DFT results

Formula, Symmetry, System, Functional, Remark, Result
monoclinic-phase HfO₂(1̄11) without adsorbates, -, "one impact of a neutral 25 eV C atom, normally incident, aim offset 0.1 Å from the highest Hf atom, line passing O (at the top) at 1.69 Å and Hf (0.9 Å below the top) at 0.10 Å, slab 0 K", r²SCAN+rVV10 on r²SCAN geometries, "not checked against measurements; one trajectory, not a mean; too near zero to tell its sign", "ΔE from the pre-impact slab and free projectile to the relaxed slab and everything that left it, at rest 0.14 eV"
free-OH-terminated a-SiO₂ with 5.5 HCl/nm² adsorbed (rearranged structure), -, A = 1.45 nm² per surface cell, r²SCAN+rVV10, "a rebuilt layer, which a real surface needn't reach; from a provisional projection; one patch of a glass that a learned potential made", "ICOHP(Cl-Si), mean for added Cl bonded to 1 Si -8.35 eV; average Cl–Si ICOBI of added Cl atoms coordinated to 1 Si 0.93"
rutile TiO2 with 1 In for Ti and 1 V for Ti in 16 formula units, -, "lowest arrangement found, stress-free, space group Cm", HSE06 on r²SCAN+rVV10 geometries, not checked against measurements, theoretical electronic band gap 3.06 eV
α-Al₂O₃, -, "substitutional Mg impurity at the Al site next to a substitutional Zr impurity at the Al site, charge -1, spin 1/2, about C1 symmetry, nucleus: Zr with 6 O at 1.97 to 2.21 Å, part of the defect and with the most spin", PBEsol on HSE06 geometries, "hardly checked against measurements for such a metal; much of the isotropic part may be the PAW potential's error; the isotropic part is numerically unsure by about 3 MHz; the orbital term is left out, and may be large; the isotropic part lacks core polarization", isotropic component of the ⁹¹Zr hyperfine tensor 104 MHz
clean Ir(111) surface, -, "C atom (in C6H18N3Si; bonded to 3 H and N; C-N 1.45 Å) of reacted SiH(NMe2)3 (split into C6H18N3Si (on Ir) and H (on Ir)), surface coverage 0.98 nm⁻²", RPBE ΔSCF on r²SCAN+rVV10 geometries, not checked against measurements; other products may be lower; the hole is probably overscreened in this small cell, "EB(C 1s) + Φ(adsorbate-free surface) − EB(C 1s, C bonded to 3 H and N in gas-phase SiH(NMe2)3) -0.01 eV"
cassiterite (SnO₂), -, "substitutional Al impurity at the Sn site next to a substitutional Ga impurity at the Sn site, charge -1, spin 1/2, about Cs symmetry, nucleus: Sn with 6 O at 2.06 to 2.09 Å, 4.75 Å from the atom with the most spin", HSE06, the isotropic part lacks core polarization, isotropic component of the tin-119 hyperfine tensor 15.4 MHz; anisotropic ¹¹⁹Sn hyperfine coupling constant b (A∥ = a + 2b) 0.49 MHz
amorphous In-Zn-O with In:Zn = 2:1, -, "O atom (bonded to 3 In and 1 Zn; 2.90 Å from the defect) at an O vacancy holding one H (charge -1; as H on metal; the missing O was bonded to 3 In and 1 Zn; nearest metals In at 1.8 Å, In at 2.3 Å, Zn at 2.7 Å, In at 3.7 Å and In at 3.8 Å)", LAK on r²SCAN geometries, "such values missed their lab check; a learned potential made the glass; it may ionize in a larger cell; metals trap two of the electrons, and in HSE06 such forms are almost never as stable as charge +1; the sign means little, as η is near 1", C_Q(¹⁷O) 1.30 MHz
amorphous MgAl2O4, -, "one Ne atom, at one cell's lowest site, centred 2.65 Å from the nearest atom of the undisturbed glass, closest contact Ne to O 2.70 Å", r²SCAN on r²SCAN+rVV10 geometries, not checked against measurements; a learned potential made the glass, "incorporation energy E_inc (free-gas reference, negative means bound) 0.10 eV"
hydrogenated amorphous silicon carbide (SiC:H) with 42% H (modelled as Si40C44H60), -, "reaction Si-CH3 + CH3OH → Si-OCH3 + CH4 of one molecule with one Si-CH3 bond, at one 1.89 Å bond picked for a low product, with the attacked Si bonded to 4 C, and the leaving C to 3 H and 1 Si at angles of 104°, 109° and 122° to the bond", rev-vdW-DF2 on r²SCAN+rVV10 geometries, the same calculation in r2SCAN+rVV10 missed its lab check on reaction energies; the glass is a bond-switching model, "ΔE_rxn (vs. free molecule + empty glass, by-product removed to the gas phase, negative = favourable) -1.39 eV"
antipolar orthorhombic (Pbca) Hf0.5Zr0.5O2 with Sn on 6.25% of the cation sites, -, "clamped to the polar phase's (111) plane at +2% biaxial strain, in its own lowest orientation, one quasi-random Hf15Zr15Sn2O64 cell", r²SCAN+rVV10, not checked against measurements, "min(apc, bpc, cpc) 5.064 Å; length of the middle pseudocubic axis 5.104 Å; largest pseudocubic lattice parameter 5.285 Å"
cubic RuTi, Pm3̄m, "substitutional Os impurity at the Ru site, element-rich limits at μi = μi(pure element) or where a vacancy formation energy reaches zero, other compounds neglected", PBEsol on r²SCAN geometries, not checked against measurements, heat of solution of bulk osmium at the Ru-rich limit 0.10 eV; heat of solution of bulk osmium at the Ti-rich limit -1.41 eV
hexagonal GaN, -, "substitutional Al impurity at the Ga site next to a substitutional Be impurity at the Ga site, charge -1, atom: Be with 4 N at 1.82 to 1.85 Å, part of the defect", r²SCAN ΔSCF, "such values missed their lab check, which had only other elements; functionals differ on Be's initial-state shifts", initial-state contribution to the Be 1s core-level shift relative to substitutional Be on the Ga site in charge state -1 0.07 eV; final-state screening term in ΔEB(Be 1s) relative to Be_Ga(q = -1) 0.00 eV
trigonal W₂C, P3̄1m, "vacancy-mediated La diffusion, W-site substitutional–vacancy pair, vacancy also on the W site", r2SCAN, -, net Bader charge of the La atom in the transition state 1.16 e; magnetic moment of La at the transition state 0 μ_B; V_rel (saddle point) 11.0 Å³; minimum La-C distance at the transition state 2.44 Å; minimum La-W distance at the transition state 2.86 Å
A-La₂O₃, -, "substitutional N impurity at the O site, charge +4, at a 4-fold site of O, C1 but nearly Cs symmetry, local vibrational mode: the 3rd highest of 3, mostly of atoms other than the defect's N", r2SCAN, "its lab check passed, but had no case like this", isotopic shift in harmonic frequency on replacing the defect's ¹⁴N with ¹⁵N -1.9 cm⁻¹
amorphous Ga-Zn oxide (Ga:Zn = 1:1), -, "O atom (bonded to 2 Ga and 1 Zn; 3.38 Å from the defect) at an O vacancy (charge +2; the missing O was bonded to 1 Ga and 2 Zn; nearest metals Zn at 2.5 Å, Zn at 2.5 Å, Ga at 2.8 Å, Ga at 3.1 Å and Ga at 3.4 Å)", LAK on r²SCAN geometries, such values missed their lab check; a learned potential made the glass; includes a lasting rearrangement of the glass, C_Q(¹⁷O) 4.25 MHz
lone aluminum adatom at a B step on Al(111) whose edge has magnesium in every second site, -, -, transition-state theory on RPBE with r²SCAN+rVV10's prefactor, "the same calculation in r2SCAN+rVV10 missed its lab check on barriers; the added element's arrangement is assumed; the prefactor is assumed, and may be tenfold off; only a scale, as the barrier is under 3 kT", "exchange-mediated step-descent rate per path, 25 °C 1.2e+12 s⁻¹; exchange-mediated step-descent rate per path, 100 °C 1.4e+12 s⁻¹; exchange-mediated step-descent rate per path, 250 °C 1.6e+12 s⁻¹; exchange-mediated step-descent rate per path, 400 °C 1.7e+12 s⁻¹"